orthorhombic Zr3N2O3 (space group #36), under biaxial strain of -2.25% in the (001) plane, other dimensions fixed by AM05 -> directionally averaged hole effective mass (harmonic mean) 1.727 mₑ
rhombohedral ScAlO3 (space group #161) by LAK -> directionally averaged hole effective mass (harmonic mean) 1.157 mₑ
tetragonal YAlGa2N4 (space group #82), -1.6% strain applied along the [001] axis by mBJ -> directionally averaged hole effective mass (harmonic mean) 1.905 mₑ
HfSi2O6 (space group C2) by DFT (PBE) -> directionally averaged hole effective mass (harmonic mean) 3.999 mₑ
rhombohedral Lu2Se3 (space group #167) by r2SCAN meta-GGA -> directionally averaged hole effective mass (harmonic mean) 0.411 mₑ
monoclinic ordered GaP0.25As0.75 (space group #7), +2% isotropic strain within the (010) plane by r2SCAN meta-GGA -> directionally averaged hole effective mass (harmonic mean) 0.135 mₑ
CaF2 (space group Fm-3m), +4.5% shear strain between [001] and [110] by revPBE (remark: doubtful) -> directionally averaged hole effective mass (harmonic mean) 2.148 mₑ
tetragonal Pb3Zr2O7 (space group #139) by r2SCAN meta-GGA -> directionally averaged hole effective mass (harmonic mean) 0.566 mₑ
Ag4ClI3 (space group P3m1) by PBE+D3(BJ) -> directionally averaged hole effective mass (harmonic mean) 0.647 mₑ, Hill-averaged shear modulus G_H 5.83 GPa, VRH Young's modulus 15.97 GPa, elastic constant C11 31.51 GPa, elastic constant C12 23.10 GPa
alpha-Na2MoO4, +1% uniaxial deformation along [001], cell otherwise fixed by r2SCAN meta-GGA -> directionally averaged hole effective mass (harmonic mean) 8.147 mₑ, strain energy per atom 0.449 meV per atom, uniaxial tensile stress (negative in compression) 1.054 GPa
2H-SnS2 by GLLB-SC -> directionally averaged hole effective mass (harmonic mean) 0.767 mₑ
rhombohedral ordered Sn0.25Ge0.75O2 (space group #148) by DFT (PBEsol) (remark: doubtful) -> directionally averaged hole effective mass (harmonic mean) 2.683 mₑ
monoclinic Al2ScInN4 (space group #10), +0.8% strain applied along the [001] axis by SCAN (remark: doubtful) -> directionally averaged hole effective mass (harmonic mean) 0.571 mₑ
orthorhombic HfO2 (space group #29) by DFT (PBE) -> directionally averaged hole effective mass (harmonic mean) 1.918 mₑ
tetragonal Pb2SnTiO6 (space group #123), external pressure of 4 GPa by DFT (PBE) -> directionally averaged hole effective mass (harmonic mean) 0.456 mₑ
orthorhombic Pb2BiNbO6 (space group #25), external pressure of 2 GPa by DFT (PBEsol) (remark: doubtful) -> directionally averaged hole effective mass (harmonic mean) 1.399 mₑ
monoclinic ScAlNb2O8 (space group #8) by DFT (PBE) (remark: doubtful) -> directionally averaged hole effective mass (harmonic mean) 4.657 mₑ
monoclinic ZnSnSe2 (space group #6) by BLYP (remark: doubtful) -> directionally averaged hole effective mass (harmonic mean) 0.681 mₑ
Sc2GaAlO6 (space group Cm) by r2SCAN meta-GGA (remark: doubtful: two programs disagree under PBEsol) -> directionally averaged hole effective mass (harmonic mean) 1.723 mₑ
MoAsBr (space group R3m) by PBE+D3(BJ) -> directionally averaged hole effective mass (harmonic mean) 1.153 mₑ, Hill-averaged shear modulus G_H 38.59 GPa, VRH Young's modulus 94.41 GPa, elastic constant C11 161.5 GPa, elastic constant C12 36.30 GPa
trigonal BaBeTe2 (space group #156) by DFT (PBEsol) -> directionally averaged hole effective mass (harmonic mean) 0.702 mₑ
hexagonal PbZnS2 (space group #187) by rev-vdW-DF2 -> directionally averaged hole effective mass (harmonic mean) 1.376 mₑ
MgZnO2 (space group P4/mmm), +2% uniaxial strain along [100] by DFT (PBE) (remark: doubtful) -> directionally averaged hole effective mass (harmonic mean) 0.738 mₑ
hexagonal ZrSiC2 (space group #186) by GLLB-SC -> directionally averaged hole effective mass (harmonic mean) 0.799 mₑ
rhombohedral YIn3O6 (space group #146), same cell size and shape as BiIn3O6 by DFT (PBEsol) (remark: doubtful) -> directionally averaged hole effective mass (harmonic mean) 3.930 mₑ
tetragonal Pb3ZrTi2O9 (space group #99), +0.75% isotropic strain within the (001) plane by DFT (PBE) -> directionally averaged hole effective mass (harmonic mean) 0.592 mₑ, strain energy per atom 0.614 meV per atom, average in-plane stress (tensile positive) 0.625 GPa
orthorhombic GaBO2S (space group #46) by AM05 -> directionally averaged hole effective mass (harmonic mean) 3.178 mₑ
orthorhombic NaZnVO4 (space group #63) by LAK (remark: doubtful) -> directionally averaged hole effective mass (harmonic mean) 2.977 mₑ
monoclinic ordered Ge1.5Si1.5N4 (space group #6), under biaxial strain of +1.5% in the (001) plane, other dimensions fixed by DFT-LDA -> directionally averaged hole effective mass (harmonic mean) 1.114 mₑ
tetragonal ZnSn5O6 (space group #99) by DFT-LDA -> directionally averaged hole effective mass (harmonic mean) 1.395 mₑ
hexagonal SiC (space group #194), same cell size and shape as GeC by rev-vdW-DF2 (remark: doubtful) -> directionally averaged hole effective mass (harmonic mean) 0.556 mₑ [experiment: unstrained SiC (α, hexagonal, P63mc): hole mass 1 m_e]
Ca3ZnF8 (space group Cmmm), -2.4% biaxial strain in the (100) plane by DFT (PBE) (remark: doubtful) -> directionally averaged hole effective mass (harmonic mean) 3.953 mₑ